Computed values

At the LAK on r²SCAN geometries level, an H atom (neighbours Ga at 1.76 Å (which has 5 O), In at 1.88 Å (4 O); nearest O at 2.47 and 2.50 Å) at interstitial H (charge -1; as H on metal; nearest metals Ga at 1.8 Å, In at 1.9 Å, Zn at 3.0 Å, In at 3.4 Å and In at 3.4 Å) in amorphous In-Ga-Zn oxide (In:Ga:Zn = 3:1:1) (remark: such values missed their lab check, which had only other elements; a learned potential made the glass; usually not the lowest form at this charge) shows a ²H quadrupole coupling constant C_Q of 0.063 MHz and a η (EFG) of 0.23.
According to PW6B95-D3(BJ)//ωB97X-D3(BJ), an intermediate of the gas-phase ligand exchange Ni(acac)2 + AlH(CH3)2 → NiH(acac) + Al(acac)(CH3)2 (triplet, with both the old and the new bonds; acac: acetylacetonate) (remark: not checked against measurements; a ground state's spin is unsure) has a ΔH(298 K) relative to separated reactants of -150.9 kJ/mol.